Computed values

1. hydroxylated bixbyite In2O3(111), with 3.4 bridging OH per nm², reaction OH* + phenol → OPh* + H2O (surface group's replacement), 1.78 nm² cell: RPBE//r2SCAN+rVV10 (remark: not checked against measurements) adsorption energy of the reactant before it reacts (negative values mean binding) 0.14 eV, energy change from the separated reactants to the separated products, at the energetically preferred site found 0.47 eV
2. otherwise H-saturated 4H-SiC(000-1), reaction H2O(g) → OH* + H* (dissociative adsorption) at two neighbouring top atoms (bare C and bare C), periodic surface cell, 0.98 nm²: HSE06-D3(BJ)//r2SCAN+rVV10 (remark: r2SCAN+rVV10 missed its lab check on barriers; a lower path may exist; a spin crossing wasn't calculated) forward reaction barrier from the adsorbed state 0.83 eV, saddle-point energy relative to the separated reactants 0.52 eV, barrier for the reverse reaction 3.36 eV
3. amorphous SiO2 surface model (OH coverage = 4.1 nm⁻²), band of the bend of CH bonded to two C and Hf (the 6th highest in wavenumber of 6 such; 3 modes per cell) at the reacting site before the step O-H* + (O)2Hf(C5H5)(NMe2)* → (O)3Hf(C5H5)* + HNMe2 (earlier: HfCp(NMe2)3 binds at O-H and loses NMe2 as HNMe2, then the grafted group loses NMe2 as HNMe2 to another O-H), supercell cross-section 1.5 nm²: rev-vdW-DF2 (remark: such values missed their lab check in r2SCAN+rVV10; one small patch, and a learned potential made the glass) harmonic vibrational frequency (intensity-weighted average) 797 1/cm
4. reaction of adsorbed Ni(CH2CHCH2) with adsorbed H to give adsorbed Ni and adsorbed CH3CHCH2 on the Al-terminated (100) surface of NiAl: rev-vdW-DF2 (remark: this method missed its lab check; a lower minimum lies just before the saddle) activation energy Ea (reference: reactants adsorbed separately) 1.36 eV
5. HfSiO4 [I4_1/amd], La-on-Hf substitution, charge +1, spin 1, about C1 symmetry, nucleus: O with 1 Si at 1.60 Å, 1 Hf at 2.12 Å and 1 La at 2.44 Å, 2.42 Å from the atom with the most spin: DD-PBE0 on HSE06 geometries (remark: the defect's images may have set the spin's place) a_iso(¹⁷O) -2.57 MHz, ¹⁷O anisotropic hfi parameter (A∥ − a)/2 -7.37 MHz, ¹⁷O quadrupole coupling constant 3.52 MHz, site spin magnetisation (Voronoi-cell integration) 0.080 electrons
6. encounter complex in the gas-phase protolytic reaction of Ga(OH)F2 with H2O yielding Ga(OH)2F and HF, singlet spin state: ωB97X-D3(BJ) relative entropy at 298 K and 1 bar (vs. separated reactants) -131.8 J/(mol K), Hirshfeld partial charge summed over the first reactant's atoms -0.27 e
7. monoclinic HfO2 [P2_1/c], missing Hf atom complexed with H at an interstitial site, overall spin moment 0 μB when the defect charge is +1, 1 μB when it is 0, metastable arrangement when it is 0: HSE06 (remark: a lower electronic state was found; the carrier changes its orbital on the way; one vibration describes it poorly; from an extrapolated curve; such barriers missed their lab check, and real ones can be far lower) height of the crossing point above the initial-state minimum in the configuration coordinate diagram, electron capture at q = +1 0.01 eV
8. amorphous indium-gallium oxide (1:2 In:Ga), O atom (bonded to 3 Ga; 2.88 Å from the defect) at interstitial H (charge -1; as a hydroxyl; nearest metals Ga at 2.3 Å, Ga at 2.4 Å, Ga at 2.6 Å, Ga at 3.0 Å and In at 3.3 Å): LAK on r2SCAN geometries (remark: such values missed their lab check; a learned potential made the glass; metals trap two of the electrons, and in HSE06 such forms are almost never as stable as charge +1) ¹⁷O quadrupole coupling constant (C_Q) 4.94 MHz
9. reaction Ru(EtCp)(dmpd)* → Ru(CH3C(CH2)CHC(CH2)CH2)(EtCp)* + H* on Ru(10-15) precovered with 1.2 (EtCp) per nm², 1.69 nm² cell, dmpd: 2,4-dimethylpentadienyl: harmonic transition-state theory on rev-vdW-DF2 (remark: this method missed its lab check on clean surfaces' barriers; may be too fast, as any rise to the separated fragments isn't counted) log10 of the forward rate constant in s⁻¹ at 200 °C 7.0, log10 of the forward rate constant in s⁻¹ at 300 °C 8.0, log10 of the forward rate constant in s⁻¹ at 400 °C 8.7, log10 γ (reaction probability per gas-phase collision with the surface, no blocking by the layer, 300 °C) 0.0
10. diamond cubic Si [Fd-3m], Bi on Si's site next to a vacancy of Si, charge 0, spin 1/2, about Cs symmetry, nucleus: Si with 4 Si at 2.36 Å, 3.84 Å from the atom with the most spin, mean of 2 alike: DD-PBE0 on HSE06 geometries (remark: the ground state is unsure; may be spin-contaminated; the isotropic part lacks core polarization) ²⁹Si a_iso -20.8 MHz, b(²⁹Si) (A∥ = a + 2b) -3.88 MHz
11. amorphous phase of In-Ga-Zn-O with 1:3:6 cation stoichiometry, O atom (bonded to 1 Ga and 3 Zn; 3.16 Å from the defect) at an O vacancy (charge +2; the missing O was bonded to 2 Ga and 1 Zn; nearest metals Ga at 2.0 Å, Zn at 2.5 Å, Zn at 3.1 Å, Ga at 3.2 Å and Zn at 3.4 Å): HSE06 on r2SCAN geometries (remark: such values missed their lab check; a learned potential made the glass; includes a lasting rearrangement of the glass) ¹⁷O quadrupole coupling constant (C_Q) 3.70 MHz
12. WBr5(ads) → WBr4(ads) + Br(ads) on WSi2(112) (tetragonal, Si termination, Cl precoverage 6.4 nm⁻²), cell cross-section 1.24 nm^2: harmonic transition-state theory on optB88-vdW//rev-vdW-DF2 (remark: the same calculation in rev-vdW-DF2 missed its lab check on clean surfaces' barriers; the surface itself rearranges; the layer rearranges into a higher form than its reference, and a lower one may exist; the layer has a lower arrangement that the search missed; may include a further rebuilding of the surface; may be too fast, as any rise to the separated fragments isn't counted) log10 of the forward rate constant in s⁻¹ at 200 °C 10.8, log10 of the forward rate constant in s⁻¹ at 300 °C 11.1, log10 of the forward rate constant in s⁻¹ at 400 °C 11.3
13. MoCpN adsorbed on Mo(110) precovered with 10.7 O per nm², 1.12 nm² cell: optB88-vdW//rev-vdW-DF2 (remark: the same calculation in rev-vdW-DF2 missed its lab check on clean surfaces; the layer has a lower arrangement that the search missed) E_f (vs. Mo(s), CH4(g), NH3(g), H2(g)) 3.83 eV
14. product complex of the gas-phase protolysis TaCp(CO)4 + CH3OH → Ta(CH3O)(CO)4 + CpH, singlet spin state: ωB97X-D3(BJ) scissile Ta–C bond distance 2.85 Å, bond order (Mayer) of the Ta–C bond broken on going from reactants to products 0.37, scissile H–O bond distance 2.59 Å, bond order (Mayer) of the H–O bond broken on going from reactants to products 0.00, distance between the Ta and O atoms that become bonded in the reaction 1.94 Å, MBO of the Ta–O bond that forms in the reaction 0.98
15. amorphous InGaZnO4 surface model (OH coverage = 6.9 nm⁻²), loss peak (mostly the antisymmetric C-H stretch of CH3 bonded to C) in the infrared difference spectrum (after less before, reacting groups only, field normal to the surface, 20 cm-1 line width) of the step O-H* + O-SiH2(NHtBu)* → (O)2SiH2* + tBuNH2 (earlier: SiH2(NHtBu)2 binds at O-H and loses NHtBu as tBuNH2), supercell cross-section 1.2 nm²: r2SCAN+rVV10 (remark: not checked against measurements; one small patch, and a learned potential made the glass; the product may have lower forms) loss of infrared intensity per cell, expressed as that of a single line of equal height 27 km/mol
16. interstitial F in a stack of amorphous Al2O3 between Ru(0001) electrodes, 3.5 Å inside the electrode from interface 2, 10.5×10¹³ per cm²: r2SCAN (remark: one site in one model) minimum bond length at the F atom (F–Ru bond) 1.960 Å, Bader charge of the F atom -0.70 e
17. clean GaSb(110), neutral Se atom on Sb's site, 1.58 nm² cell: rev-vdW-DF2//r2SCAN+rVV10 (remark: r2SCAN+rVV10 missed its lab check; may include the trapping of the dopant's carrier) E(top layer) − E(layer 6) -0.52 eV, segregation energy from the sixth atomic layer to the second atomic layer, negative if favourable -0.18 eV, ΔE_seg(L6→L3), negative for favourable segregation 0.00 eV, segregation energy from layer 6 to layer 4, negative if favorable -0.07 eV
18. amorphous phase of In-Ga-Zn-O with 3:2:1 cation stoichiometry, In atom (bonded to 6 O; 3.29 Å from the defect) at an O vacancy (charge +2; the missing O was bonded to 1 In and 2 Ga; nearest metals Ga at 1.9 Å, Ga at 2.1 Å, In at 2.1 Å, In at 3.3 Å and Ga at 3.5 Å): LAK on r2SCAN geometries (remark: such values missed their lab check, which had only other elements; a learned potential made the glass; includes a lasting rearrangement of the glass) ¹¹⁵In nuclear quadrupole coupling constant (C_Q) -232 MHz
19. isolated Zn adatom at the A-type step (square microfacet) of Rh(111): transition-state theory on r2SCAN+rVV10 with PBEsol's prefactor (remark: this method missed its lab check on barriers; the slab's magnetism may be an artefact) single-path rate of adatom descent at the step via the hopping mechanism at 25 °C 2.8e+07 s⁻¹, single-path rate of adatom descent at the step via the hopping mechanism at 100 °C 2.6e+08 s⁻¹, single-path rate of adatom descent at the step via the hopping mechanism at 250 °C 3.4e+09 s⁻¹, single-path rate of adatom descent at the step via the hopping mechanism at 400 °C 1.4e+10 s⁻¹
20. the reaction AlH2(N(CH3)3)* → AlH(N(CH3)3)* + H* on Pt(111): harmonic transition-state theory on rev-vdW-DF2 (remark: this method missed its lab check on barriers; a pose with a barely broken bond is lower; the path may rise further; only an estimate, as no saddle converged) log10 of the forward rate constant in s⁻¹ at 200 °C 10.3, log10 of the forward rate constant in s⁻¹ at 300 °C 10.7, log10 of the forward rate constant in s⁻¹ at 400 °C 11.0, log10 kb (s⁻¹ per site, unit coverages) at 300 °C -17.7
21. a rearranged form of fluorinated α-Al2O3(1-102), with terminal F and bridging F, after replacing 0.8 O per nm² by 2 F each, 1.22 nm² cell: HSE06//r2SCAN+rVV10 (remark: a rebuilt layer, which a real surface needn't reach) change in the vacuum level from the unmodified surface, with potentials aligned deep in the slab 0.93 eV
22. amorphous In-Ga-Zn oxide (In:Ga:Zn = 1:4:1), Ga atom (bonded to 4 O; 3.71 Å from the defect) at an O vacancy holding two H (charge +2; as one H on metal and a hydroxyl; the missing O was bonded to 2 Ga and 1 Zn; nearest metals Ga at 1.9 Å, Ga at 2.2 Å, Zn at 2.6 Å, Ga at 3.0 Å and Ga at 3.6 Å): r2SCAN (remark: such values missed their lab check; a learned potential made the glass; the sign means little, as η is near 1) ⁷¹Ga NMR quadrupolar coupling parameter C_Q 17.5 MHz, quadrupole asymmetry parameter η 0.94
23. rutile TiO2 [P4_2/mnm], Mo-on-Ti substitution, overall spin moment 0 μB when the defect charge is +2, 1 μB when it is +1: r2SCAN (remark: depends on the cell's size; the host also self-traps holes; from an extrapolated curve; such barriers missed their lab check, and real ones can be far lower) hole capture barrier from Marcus theory (initial charge state +1) 0.20 eV
24. Si3H8 adsorbed on Ni/Si-terminated NiSi(111) precovered with 1.9 Me-amd per nm², 1.54 nm² cell, Me-amd: N,N'-dimethylacetamidinate: r2SCAN+rVV10//rev-vdW-DF2 (remark: the same calculation in rev-vdW-DF2 missed its lab check on clean surfaces; the layer rearranges into a higher form than its reference, and a lower one may exist; an adsorbed state may be short-lived; it may split as it lands; the search may have missed a lower arrangement of the layer; the clean surface's cell may differ in width) change in E_ads with respect to the pristine surface (positive = less strongly bound) 0.29 eV
25. MgAl2O4 spinel [Fd-3m], interstitial Mn: r2SCAN net atomic charge of Mn from Bader analysis, defect charge state +4 1.97 e, net atomic charge of Mn from Bader analysis, defect charge state +3 1.77 e, net atomic charge of Mn from Bader analysis, defect charge state +2 1.42 e, net atomic charge of Mn from Bader analysis, defect charge state +1 0.78 e, net atomic charge of Mn from Bader analysis, defect charge state 0 0.06 e
26. wurtzite Al0.86B0.14N(0001) film sandwiched between Nb-terminated NbN(111) electrodes under short-circuit conditions, 8 cation planes, zigzag-chain ordering, coherently strained B1 NbN, single domain, planes numbered from the P-tail interface: r2SCAN+rVV10 (remark: not checked against measurements; an electrode reconstructed; an interface reacted) avg. cation Bader charge, cation plane no. 7 2.36 e, avg. cation Bader charge, cation plane no. 8 1.87 e
27. reaction Ta((CH3)3CN)(HN(CH3)2)(N(CH3)2)(NH)* → Ta((CH3)3CN)(N(CH3)2)(NH)* + HN(CH3)2* on N-terminated ε-TaN(10-11): r2SCAN+rVV10//rev-vdW-DF2 (remark: the same calculation in rev-vdW-DF2 missed its lab check; only an estimate, as no saddle converged) forward barrier Ea,fwd, referenced to the adsorbed reactant 0.76 eV
28. ZnO, layered hexagonal, buckling suppressed by constraint, Cd dopant on 8.33% of cation sites, epitaxially strained to the (0001) plane of the wurtzite phase at -2% biaxial strain, single Zn44Cd4O48 SQS: r2SCAN+rVV10 effective coordination number of Zn 3.4, mean bond distance of Zn to its bonded neighbours 1.888 Å, effective coordination number of Cd 4.3, mean bond distance of Cd to its bonded neighbours 2.171 Å, effective coordination number of O 3.2, mean bond distance of O to its bonded neighbours 1.892 Å
29. V_O + 2H near the SiO2/4H-SiC(11-20) interface, 0.6 angstroms inside the SiO2 (amorphous) from interface 1: r2SCAN (remark: one site in one model; the passivant doesn't stay bonded at the defect; the defect moves or rebonds away from this site; not checked against measurements) energy required to remove 2 H as free atoms, with the charge staying at +1 6.92 eV, binding energy (positive if bound) relative to 2 free H atoms (Fermi level at the VBM of 4H-SiC) 6.83 eV
30. bare Co(0001), ordered monolayer of the carboxylic acid C12H24O3 (R-COOH → RCOO* + ½ H2, R = 11-hydroxyundecyl), 4.76 molecules per nm², 1 per cell: optB88-vdW on rev-vdW-DF2 geometries (remark: not checked against measurements; uncertain by about 0.2 μB) adsorption-induced change in the spin magnetic moment of the ferromagnetic slab -0.1 μB per molecule
31. clean Ir(111) surface, band of the bend of CH bonded to two C and Pt (mixed with the bend of CH bonded to two C and Ir; the 3rd highest in wavenumber of 4 such; 2 modes per cell) at the reacting site after the step Pt(MeCp)Me3 → Pt(MeCp)Me2* + Me*, supercell cross-section 1.0 nm²: PBEsol (remark: not checked against measurements; other bonds also changed, which the equation doesn't show; the product may have lower forms) per-cell infrared absorption intensity for light polarized normal to the surface 1.2 km/mol
32. zincblende GaSb [F-43m], missing Ga atom complexed with H at an interstitial site, charge -2, atom: Sb with 1 H at 1.70 Å and 3 Ga at 2.65 to 2.66 Å, 1.7 Å from the defect: PBEsol ΔSCF on r2SCAN geometries (remark: such values missed their lab check, which had only other elements; one k-point can split like atoms by about 0.3 eV) ΔEB(Sb 3d) relative to the perfect crystal -0.06 eV